Simulation summary

Crystal; Symmetry; Functional; Remark; Result
Y₂Mn₂Ga₂C; C2/m; DFT (r2SCAN); -; "elastic constant (C11) 161 GPa; elastic constant (C12) 49.0 GPa; elastic constant (C13) 32.2 GPa; elastic constant (C22) 140 GPa; elastic constant (C23) 76.1 GPa; elastic constant (C33) 150 GPa"
ordered CrSeBr₀.₅Cl₀.₅; Pmm2; r2SCAN+rVV10; -; "electrons per atom (filled shells, Cr 3d) 4.7; band centre from the valence band top (filled shells, Cr 3d) -2.17 eV; electrons per atom (filled shells, Se 4p) 4.5; band centre from the valence band top (filled shells, Se 4p) -2.78 eV; electrons per atom (filled shells, Br 4p) 5.4; band centre from the valence band top (filled shells, Br 4p) -2.73 eV"
Sc₃Zn₂Ga; P-3m1; DFT (r2SCAN); -; "electrons per atom (filled shells, Sc 3d) 2.1; band centre from the Fermi level (filled shells, Sc 3d) -1.67 eV; electrons per atom (filled shells, Zn 3d) 9.9; band centre from the Fermi level (filled shells, Zn 3d) -7.32 eV; electrons per atom (filled shells, Ga 4s) 1.3; band centre from the Fermi level (filled shells, Ga 4s) -6.61 eV"
K₂LiAgF₆; Fm-3m; DFT (r2SCAN); -; electron effective mass 5.30 m_e
CaNp4O12; C2/m; DFT (r2SCAN); -; electron effective mass 4.20 m_e
SrFe₂Al₃; Cmcm; DFT (r2SCAN); -; states at the Fermi level 0.59 per eV per atom
ordered Nb₂In₀.₅Al₀.₅C; P-6m2; DFT (r2SCAN); -; "interband ε2 (3 eV) 21; interband ε2 (5 eV) 16"
RbCrGeSe₃; P2₁/m; r2SCAN+rVV10 shifted to the HSE06 gap; -; "refractive index at 589 nm (at 17° from c) 2.83; refractive index at 589 nm (at 39° from a) 3.17; refractive index at 589 nm (along b) 4.17"
V₂CuSb₃; P-4m2; DFT (r2SCAN); -; "electrons per atom (filled shells, Sb 5p) 3.5; band centre from the Fermi level (filled shells, Sb 5p) -3.56 eV"
Rb2BaCr3F12; R-3m; hybrid DFT (HSE06); -; theoretical band gap 0.00 eV
NiRu₃Rh₂; P-1; DFT (r2SCAN); -; site moments (Ni) 0.39 μB
Sc₂RhAl; P4/mmm; DFT (r2SCAN); -; volume 17.9 Å³/atom
YCu₄P₃; P4/nmm; DFT (r2SCAN); -; "mean Bader charge (Y) 1.76 e; mean Bader charge (Cu) 0.20 e; mean Bader charge (P) -0.86 e"
Mg₂Pt₂Ge; C2/c; DFT (r2SCAN); -; bulk modulus 98 GPa
AgBiO₃; C2/m; DFT (r2SCAN); -; "permittivity at 633 nm (ε1) 5.3; permittivity at 633 nm (ε2) 4.1"
AlVSbO₆; P4₂nm; r2SCAN+U; -; "shear modulus 137 GPa; Young's modulus 344 GPa; Poisson ratio 0.26; density 5.42 g/cm³; hydrostatic bulk modulus 235 GPa; universal anisotropy index 0.91"
USiSe; I4/mmm; DFT (r2SCAN); -; bulk modulus 85 GPa
KCaCl₃; Pm-3m; r2SCAN+rVV10; -; "electron density of states mass 0.46 m_e; effective density of conduction states at 300 K 7.9e+18 per cm³; distance to the next conduction band 0.71 eV; hole mass 2.3 m_e; hole density of states mass 8.8 m_e; effective density of valence states at 300 K 6.6e+20 per cm³"
CsNa2VO4; I-42m; DFT (r2SCAN); -; "mean Bader basin volume (Cs) 32.4 Å³; mean Bader basin volume (Na) 9.4 Å³; mean Bader basin volume (V) 7.7 Å³; mean Bader basin volume (O) 18.7 Å³"
TlPmMo₂O₈; P4/nnc; DFT (r2SCAN); 4f levels left out; "energy above hull 0.0 meV/atom; density 5.92 g/cm³; formation energy with spin-orbit coupling -2.419 eV/atom"
CaLa₃Rh₂Si₆; P6/mmm; DFT (r2SCAN); -; "mean Bader charge (Ca) 1.38 e; mean Bader charge (La) 1.56 e; mean Bader charge (Rh) -1.26 e; mean Bader charge (Si) -0.59 e"
Ba₂Zn₃AlSn₄; P-4m2; DFT (r2SCAN); -; "mean Bader basin volume (Ba) 27.8 Å³; mean Bader basin volume (Zn) 19.6 Å³; mean Bader basin volume (Al) 16.5 Å³; mean Bader basin volume (Sn) 32.3 Å³"
TaNb₂Te₄S₂; P3m1; r2SCAN+rVV10; -; "mean Bader charge (Ta) 1.90 e; mean Bader charge (Nb) 1.15 e; mean Bader charge (Te) -0.55 e; mean Bader charge (S) -0.99 e"
CaRhPdAs2; I-4m2; DFT (r2SCAN); -; "unscreened plasma energy of free electrons 3.98 eV; least unscreened plasma energy over polarisations 3.50 eV; lowest plasmon 14.17 eV; plasmonic quality −ε1/ε2 at 633 nm 0.09; sunlight absorbed by an opaque piece 47 %; daylight through a 10 nm film 39 %"